WC+SOC predicts that L12 TiPd3 [Pm-3m, cubic] (-1.2% uniaxial strain along [111]) has a density of states N(E) averaged over approximately E_F ± 0.2 eV of 0.602 states/eV per atom and an avg. Fermi velocity v_F of 1.984 10⁵ m/s.

DFT (PBEsol) predicts that Ni3Te4 [R-3m, rhombohedral] (at 5 GPa) has an atomic volume of 18.6 Å^3/atom.

PBEsol+DMFT predicts that IrCo2Ni2Al5 [R3m, rhombohedral] has a computed band gap of 0.00 eV.

r2SCAN-L predicts that Ir3NiCu2 [P4mm, tetragonal] (on the lattice of Co3NiCu2) has a density of states N(E) averaged over approximately E_F ± 0.2 eV of 0.754 states/eV per atom.

WC gives LaIn3 [Pm-3m] (on the lattice of CaIn3) (remark: doubtful) a density of states N(E) averaged over approximately E_F ± 0.2 eV of 0.587 states/eV per atom and an avg. Fermi velocity v_F of 4.611 10⁵ m/s.

r2SCAN meta-GGA gives Ba3LaAg4 [R-3m, rhombohedral] a theoretical density of 6.365 g cm⁻³, an avg. NN distance r_NN of 3.335 Å, a unit-cell parameter a of 5.628 Å, a c of 28.02 Å and a ⟨d_NN⟩ (Ba site, 8-fold coordination) of 3.504 Å.

HISS predicts that MoAu5 [P-62m, hexagonal] has a lowest optical-branch frequency at the BZ center (negative for an imaginary mode) of 48.86 cm-1.

GAM gives MoPt4Ni3 [I4/mmm, tetragonal] (at 4.5 GPa) a density of states N(E) averaged over approximately E_F ± 0.2 eV of 1.330 states/eV per atom.

DFT (PBEsol) predicts that Li2RaTiSe4 [I-42m, tetragonal] has an incompressibility of 35 GPa.

EAM (force field) predicts that Ti5Cu6Al [Immm, orthorhombic] (+0.8% biaxial strain in the (010) plane) (remark: doubtful: it relaxed to a cell whose proportions differ from the given one's by over 8%) has an atomic volume of 14.7 Å^3/atom.

r2SCAN meta-GGA predicts that IrCuHgGa [I-4m2, tetragonal] has an atomic volume of 15.2 Å^3/atom.

GAM gives ordered In0.5Al0.5P0.75Sb0.25 [Cm, monoclinic] a conduction-band effective mass of 0.15 m_e.

r2SCAN+rVV10 predicts that a freestanding sheet of HfSSe (remark: doubtful) has an ionization potential (IP) of 6.86 eV.

r2SCAN+SOC predicts that Ag5Al2 [I4/mmm, tetragonal] (at 7.5 GPa) has an atomic volume of 15.6 Å^3/atom.

DFT (PBEsol) gives La2Rh4NiAs3 [P-4m2] a unit-cell parameter a of 4.189 Å, a c of 10.04 Å, a theoretical density of 9.165 g cm⁻³ and an avg. NN distance r_NN of 2.584 Å.

DFT (PBEsol) predicts that InBP2 [P-4m2, tetragonal] has an atomic volume of 17.5 Å^3/atom.